First-principles data

[r²SCAN+rVV10] Pb2Se3Tl (No. 164): calculated band-gap energy = 0.0 eV
[r²SCAN, with independent particles] B2CoMn2 (No. 127): thin-film extinction coefficient (k) at λ = 365 nm = 2.76, film refractive index at 365 nm = 2.47